DFT results

formula & space group & system & method & remark & result \\
\hline
monoclinic RbKCs$_2$O$_4$Cl$_2$ & Cm & - & PBEsol+D3(BJ) & doubtful: the average over energy may be far from the value at the Fermi level itself, and can even change the other way & density of states within about 0.4 eV of the Fermi level 1.056 states/eV per atom \\
triclinic ordered Pt$_5$Sn$_{0.5}$Ge$_{0.5}$ & P-1 & - & vdW-DF3-opt2 & - & density of states within about 0.4 eV of the Fermi level 0.830 states/eV per atom; energy of mixing from Pt5Ge and Pt5Sn in the C2/m structure 15.74 meV/atom \\
trigonal V$_2$CN & P3m1 & - & r2SCAN & - & density of states within about 0.4 eV of the Fermi level 0.672 states/eV per atom \\
orthorhombic BiFe$_2$SbO$_8$ & Immm & uniaxially strained by +2.4% along [100], zero transverse strain & LDA & - & density of states within about 0.4 eV of the Fermi level 0.404 states/eV per atom; largest spin moment on one atom 3.700 μB \\